Calculated properties

With PBEsol+DMFT, we obtain for Cr replacing Al in MoSi2-type Au₂Al (on 1 of 9 sublattice sites) a maximum long-time d-shell magnetic moment in the paramagnetic phase of 4.041 μB and a largest instantaneous d-shell magnetic moment of 4.163 μB.